crystal; symmetry; method; volume per atom [Å³/atom]
Cd3Zn2S3Te2; P1; PBEsol; 25.6